First-principles data

Cu2CoGeSe4 (Pmn21) by HSE06 -> calculated electronic band gap 1.34 eV
double perovskite Gd2MgTiO6 by r2SCAN -> effective hole mass along a direction tilted 2° from the normal to the a–b plane 2.1 mₑ, m*_h,b 4.5 mₑ, hole effective mass m_h* at 2° from [100] 5.2 mₑ